DFT results

formula & space group & case & functional & result \\
\hline
ThIrGa & No. 157 & - & r2SCAN+SOC & density of states N(E) averaged over approximately E_F ± 0.4 eV 0.584 states/eV per atom \\
Pb4FeRuTa2O12 & No. 139 & - & BLYP & density of states N(E) averaged over approximately E_F ± 0.4 eV 0.181 states/eV per atom; spin polarisation in the vicinity of the Fermi level -69.54 %; largest on-site spin moment 3.750 Bohr magnetons \\
Sr4PtAu3As4 & No. 194 & neutral O interstitial (O_i), 24-atom simulation cell & r²SCAN & density of states N(E) averaged over approximately E_F ± 0.4 eV 0.158 states/eV per atom \\
Ti2CGe MAX phase & P63/mmc & Mo substituting for Ti, 1 in 16 & GGA-PBE & density of states N(E) averaged over approximately E_F ± 0.4 eV 0.443 states/eV per atom \\